{"compound": "Sc6Al2N", "space_group": "Fm-3m", "method": "r2SCAN", "volume dependence of the magnetic moment, ∂ln m/∂ln V": 1.82, "bulk modulus of elasticity [GPa]": 82.7}
{"compound": "Y8Si3Te3Se", "space_group": "R-3m, rhombohedral", "method": "r2SCAN+rVV10", "ε″ (interband, 0.5 eV)": 38, "ε″ (interband, 0.75 eV)": 13, "ε″ (interband, 1 eV)": 11, "ε″ (interband, 1.25 eV)": 9.4, "ε″ (interband, 1.5 eV)": 11, "ε″ (interband, 2 eV)": 12}